According to r2SCAN+rVV10, C30H30O6S2 [C2] has a mh* along b of 4.3 m_e.

At the r2SCAN meta-GGA level, F6 Ge1 Li2 [P321] shows an average QTAIM atomic volume of Li of 3.0 Å^3, an average QTAIM atomic volume of Ge of 5.4 Å^3 and an average QTAIM atomic volume of F of 13.5 Å^3.

According to r2SCAN+rVV10, KAuPuS3 [Cmcm] has an abs(m_spin) on Pu (SOC) of 3.91 Bohr magnetons.

According to r2SCAN meta-GGA, In1 Ru5 Si2 Y2 [P4/mbm] has an average net Bader charge per Y atom of 1.69 e, an average net Bader charge per Ru atom of -0.97 e, an average net Bader charge per In atom of 0.30 e and an average net Bader charge per Si atom of 0.57 e.

According to r2SCAN+U, Fr2TiF5 [Pmmm] has a calculated direct gap Eg^dir of 2.04 eV and a calculated E_gap with SO coupling of 2.04 eV.

According to r2SCAN meta-GGA, Au1 Ni1 Y1 [C2/m] has a ratio of absorption cross-section to particle volume for a small sphere suspended in water at wavelengths of 400 to 700 nm of 17 μm²/μm³ and a ratio of absorption cross-section to particle volume for a small sphere suspended in water at wavelengths of 700 to 1350 nm of 5.0 μm²/μm³.

According to r2SCAN meta-GGA, Hf1 V1 Zn4 [F-43m] has an abs(m_spin) on V (SOC) of 2.47 Bohr magnetons and a total ms (with SOC) of 2.80 μB per formula unit.

At the r2SCAN meta-GGA level, Mo3 Nb4 Rh1 [Pmmm] shows a first-neighbor distance r(Nb–Mo) of 2.73 Å and a first-neighbor distance r(Nb–Rh) of 2.78 Å.

At the r2SCAN meta-GGA level, As1 Hf2 Sb1 [P6_3/mmc] shows a calculated band-gap energy of 0.0 eV.

At the r2SCAN+rVV10 level, FrRb2I3 [P-3m1] shows an electron density-of-states effective mass of 0.34 m_e, an effective conduction band density of states (300 K) of 5e+18 cm^-3, a gap to the next-higher conduction band of 1.20 eV, a hole effective mass mh* of 2.9 m_e, a hole density-of-states effective mass of 4.4 m_e and a valence-band effective DOS at 300 K of 2.3e+20 cm^-3.

According to r2SCAN meta-GGA, La1 Mg1 Pd1 [P-62m] has an optical dielectric constant (real part, 633 nm) of -9.8 and an imaginary part of the relative permittivity at 633 nm of 14.

According to r2SCAN meta-GGA, Rh3 Si2 Y1 [Imma] has an unscreened plasma frequency of 2.67 eV, an rms band velocity at the Fermi level of 5.28 ×10⁵ m/s, a product of resistivity and mean free path of 39.0 ×10⁻¹⁶ Ω m², an ωp,min of 1.86 eV, a maximum Drude plasma frequency of 3.76 eV and a product of bulk resistivity and mean free path (ρ0λ) along the optimal axis of 22.7 ×10⁻¹⁶ Ω m².